formula, space group, system, method, result
rhombohedral WRu4NiAl2, R-3m, "+2.4% biaxial strain in the (10-10) plane, other dimensions held", DFT-PBEsol, "DOS within ~0.2 eV of EF 0.741 states/eV per atom; E_strained − E_unstrained 27.03 meV per atom; average in-plane normal stress (+ tensile, − compressive) 12.70 GPa"
SrMgSSe, R3m, -, SCAN+rVV10, formation energy per atom -1.9 eV per atom
cubic TiFeCoGe, F-43m, -, DFT-PBEsol, computed band gap Eg 0.0 eV
monoclinic CaTiGe2O7, C2, -, BEEF-vdW, computed minimum direct band gap 3.235 eV